Calculated properties

Calculations on K3AgF4 (space group P63/mmc) with optB88-vdW (remark: doubtful: it includes the strain energy of another functional's geometry) yield a ΔH_mix relative to AgF (P63/mmc) and KF (P63/mmc) of 14.27 meV atom⁻¹.